When the reaction IrCp(CO)2* + O* → IrCp(CO)* + CO2* on Ir(211) is calculated with harmonic transition-state theory on RPBE//rev-vdW-DF2 (remark: a pose with a barely broken bond is lower; a lower path, on which other bonds change too, may exist; only an estimate, as no saddle converged), the log10 of the forward rate constant in site⁻¹ s⁻¹ at 200 °C and unit coverages is -7.9, the log10 of the forward rate constant in site⁻¹ s⁻¹ at 300 °C and unit coverages is -4.3 and the log10 of the forward rate constant in site⁻¹ s⁻¹ at 400 °C and unit coverages is -1.8. When a vacancy on the O sublattice complexed with Si incorporated on the Hf sublattice in monoclinic HfO2 (charge +2, at a 3-fold site of O and a 4-fold site of O, C1 symmetry, local vibrational mode: the 2nd highest of 2) is calculated with RPBE at r²SCAN's lattice (remark: its lab check passed, but had no case like this; may lie within the host's longitudinal optical band), the ω_harm is 819 cm-1. We ran ωB97M-V//ωB97X-D3(BJ) on the gas-phase dissociative ionization e⁻ + SiH(NEt2)2 → Si(NEt2)2⁺ + H + 2 e⁻ (remark: not checked against measurements) and found that its thermodynamic threshold energy at 0 K is 8.97 eV. When an O atom (neighbours Ga at 1.83 Å (which has 4 O), Ga at 1.84 Å (4 O), Zn at 1.99 Å (4 O)) in amorphous InGaZnO4 of low density (4.75 g/cm³) (defect-free, quenched sample 1, 1 eV broadening, energy scale calibrated to ZnO's measured peak) is calculated with r²SCAN with half a core hole (remark: not checked against measurements; a learned potential made the glass), the absorption cross-section at the only O K-edge peak is 1.18 Mb. When an O atom (bonded to 1 Ga and 2 Zn; 3.10 Å from the defect) at interstitial H (charge -1; as H on metal; nearest metals Zn at 1.6 Å, Zn at 1.7 Å, Zn at 2.9 Å, In at 2.9 Å and Ga at 3.0 Å) in amorphous In-Ga-Zn-O (In:Ga:Zn = 5:1:3) is calculated with r²SCAN (remark: such values missed their lab check; a learned potential made the glass; usually not the lowest form at this charge; the sign means little, as η is near 1), the ¹⁷O quadrupole coupling constant (C_Q) is 5.01 MHz and the asymmetry η_Q of the quadrupole coupling tensor is 0.90. We ran LAK on r²SCAN geometries on an O atom (bonded to 1 Ga and 3 Zn; 3.15 Å from the defect) at interstitial H (charge +1; as a hydroxyl; nearest metals Zn at 2.4 Å, Zn at 2.4 Å, Zn at 2.6 Å, Zn at 2.8 Å and Zn at 2.8 Å) in a-Ga-Zn-O (cation ratio Ga:Zn = 1:5) (remark: such values missed their lab check; a learned potential made the glass; includes a lasting rearrangement of the glass) and found that its ¹⁷O quadrupole coupling constant (C_Q) is 1.98 MHz. When BHF(ads) → BH(ads) + F(ads) on the Rh(211) surface is calculated with rev-vdW-DF2 (remark: a lower path, on which other bonds change too, may exist), the transition-state B–F bond length for the bond being broken is 1.98 angstrom, the rigid-slab imaginary frequency at the first-order saddle point, given as a positive number is 318 cm-1, the Bader charge on the adsorbate in the transition state (net) is -0.22 e and the ZPE correction to the forward barrier is -0.03 eV. We ran r²SCAN on host Zn-O bond close to the interface of an amorphous Al2O3 film on amorphous InGa3Zn2O8 (0.5 Å into the amorphous InGa3Zn2O8 from interface 2, total charge 0, reaction: among the atoms of Zn-O + H2O, a step that breaks O-Al, Al-O and O-H and forms In-O, O-Al and O-H) (remark: one path at one site in one model; a more direct path may be much lower; not checked against measurements) and found that its activation energy of the forward reaction is 0.53 eV and its barrier height for the reverse reaction is 0.30 eV. We ran harmonic transition-state theory on RPBE//rev-vdW-DF2 on the reaction Ti(NH3)CpCl2* → Ti(HCl)(NH2)CpCl* on N/Ti-terminated TiN(100) (remark: close to its periodic image, so may depend on the cell's size; only an estimate, as no saddle converged) and found that its log10 k_b(300 °C) in s⁻¹, backward reaction is 6.5. When the N_O defect in a-Ga-Zn-O (Ga/Zn = 1/1) (at an O site originally bonded to Ga at 1.84 Å, Ga at 1.86 Å, Zn at 1.94 Å) is calculated with HSE06 (relaxed in HSE06) (remark: a learned potential made the glass; not checked against measurements, and a related check on crystals missed; one site in one model), the donor level (1+/0) below E_c is 1.43 eV, the acceptor level (0/1-) below E_c is 0.81 eV, the transition level (1+/1-) above E_v is 1.47 eV, the donor level (1+/0) above E_v is 1.16 eV and the acceptor level (0/1-) above E_v is 1.78 eV. When a substrate-free ZrO2 film 8 cation layers thick, cut parallel to the (112) plane of the tetragonal P42/nmc crystal (indexed on a 3.6 × 3.6 × 5.2 Å cell, 2×1 cell, bare) is calculated with r²SCAN+rVV10 (remark: not checked against measurements), the bulk energy of the parent phase with respect to monoclinic P21/c bulk is 60.9 meV per cation. We ran r²SCAN-D4//ωB97X-D3(BJ) on the gas-phase ion-pair formation e⁻ + ScCl2(SMe) → ScCl(SMe)⁺ + Cl⁻ + e⁻ (remark: not checked against measurements) and found that its thermodynamic threshold energy at 0 K is 8.12 eV.